Computed values

Crystal & Method & Remark & Reaction energy with each species adsorbed separately [eV] \\
\hline
elementary step RuOF* + * → RuO* + F* on Ru(0001) & r2SCAN+rVV10//rev-vdW-DF2 & this method puts whole depositions too far uphill & 0.41 \\